DFT results

formula, system, theory, remark, principal ⁵⁷Fe hyperfine value (smallest in size) [MHz], principal ⁵⁷Fe hyperfine value (middle in size) [MHz], principal ⁵⁷Fe hyperfine value (largest in size) [MHz], core-polarization part of the isotropic ⁵⁷Fe hyperfine coupling [MHz]
gallium(III) nitride, "Ca incorporated on the Ga sublattice complexed with Fe incorporated on the Ga sublattice, charge 0, spin 2, about Cs symmetry, nucleus: Fe with 4 N at 1.82 to 1.95 Å, part of the defect and with the most spin", hybrid DFT (HSE06), "transition-metal guests' couplings missed their lab check; the orbital term is left out, and may be large", -11.6, -13.3, -16.9, -30.2